clean In0.5Ga0.5As(110), surface Ga atom (bonded to 3 As, and to O of the adsorbate; 0.6 Å below the adsorbate-free surface's top heavy atom) beside intact adsorbed acetylacetone (enol), adsorbate coverage of 0.69 per nm² by HSE06 ΔSCF on r2SCAN+rVV10 geometries (remark: its lab check passed, but had no case like this; the alloy is an ordered stand-in) -> ΔBE(Ga 2p3/2) vs. the substrate peak 0.18 eV
clean GaAs(110), surface Ga atom (bonded to 3 As, and to N of the adsorbate; 0.2 Å below the adsorbate-free surface's top heavy atom) beside intact adsorbed Ta(NMe2)5, adsorbate coverage of 0.74 per nm² by HSE06 ΔSCF on r2SCAN+rVV10 geometries (remark: its lab check passed, but had no case like this) -> ΔBE(Ga 2p3/2) vs. the substrate peak -0.16 eV
bare GaN(10-10), surface Ga atom (bonded to 3 N, and to F of the adsorbate; 0.1 Å below the adsorbate-free surface's top heavy atom; one of 2 alike) beside the adsorbed product of the step WF6 → WF5* + F*, coverage 1.01 per nm² by r2SCAN ΔSCF on r2SCAN+rVV10 geometries (remark: its lab check passed, but had no case like this; the product may have lower forms) -> ΔBE(Ga 2p3/2) vs. the substrate peak 0.51 eV, Ga 2p3/2 BE shift from the substrate line (initial-state part only) 0.25 eV, relaxation contribution to the Ga 2p3/2 chemical shift with respect to the substrate peak 0.26 eV
bare β-Ga2O3(010), surface Ga atom (bonded to 3 O, and to Cl of the adsorbate; 0.1 Å below the adsorbate-free surface's top heavy atom; one of 4 alike) beside reacted SiCl4 (split into Cl2Si (on O) and 2 × Cl (on Ga)), coverage 0.73 per nm² by HSE06 ΔSCF on r2SCAN+rVV10 geometries (remark: its lab check passed, but had no case like this; the surface is metastable, as it has a lower form; other products may be lower) -> ΔBE(Ga 2p3/2) vs. the substrate peak 0.42 eV
amorphous InGaZnO4 with a surface OH density of 6.9 nm⁻², Ga atom (in CH3Ga; bonded to C, and to 3 O of the surface) of the adsorbed product of the step O-H* + O-GaMe2* → (O)2GaMe* + CH4 (earlier: GaMe3 binds at O-H and loses Me as CH4), adsorbate coverage of 0.86 per nm² by PBEsol ΔSCF on r2SCAN+rVV10 geometries (remark: its lab check passed, but had no case like this; one small patch, and a learned potential made the glass; the surface is metastable, as it has a lower form; the product may have lower forms) -> ΔBE(Ga 2p3/2) vs. the substrate peak 0.58 eV
hydroxylated α-Al2O3(0001) (15.3 bridging OH/nm²), Ga atom (in C2H5Ga; bonded to C, and to 3 O of the surface) of the adsorbed product of the step O-H* + O-GaEt2* → (O)2GaEt* + C2H6 (earlier: GaEt3 binds at O-H and loses Et as C2H6), adsorbate coverage of 0.73 per nm² by HSE06 ΔSCF on r2SCAN+rVV10 geometries (remark: not checked against measurements; the product may have lower forms) -> Ga 2p3/2 chemical shift relative to Ga bonded to 3 C in gaseous triethylgallium -1.73 eV
hydroxylated rutile SnO2(110), with 4.7 terminal OH and 4.7 bridging OH per nm², Ga atom (in C2H5Ga; bonded to C, and to 4 O of the surface) of the adsorbed product of the step O-H* + O-GaEt2* → (O)2GaEt* + C2H6 (earlier: GaEt3 binds at O-H and loses Et as C2H6), coverage 0.78 per nm² by HSE06 ΔSCF on r2SCAN+rVV10 geometries (remark: not checked against measurements; the product may have lower forms) -> Ga 2p3/2 chemical shift relative to Ga bonded to 3 C in gaseous triethylgallium 0.39 eV
bare cubic TaN(100), distorted, Ga atom (bonded to 3 C, and to N of the surface) of intact adsorbed GaMe3, coverage 0.65 per nm² by r2SCAN ΔSCF on r2SCAN+rVV10 geometries (remark: not checked against measurements; the thin slab distorts; the surface is metastable, as it has a lower form; the slab is probably too thin, so it may be 0.4 eV off) -> work-function-corrected Ga 2p3/2 core-level shift relative to Ga bonded to 3 C in gaseous GaMe3 (adsorbate-free surface Φ added) -2.17 eV, initial-state part of the Ga 2p3/2 shift (relative to Ga bonded to 3 C in gaseous GaMe3, after adding the adsorbate-free surface's work function) 0.22 eV, final-state (screening) part of the Ga 2p3/2 shift (relative to Ga bonded to 3 C in gaseous GaMe3, after adding the adsorbate-free surface's work function) -2.39 eV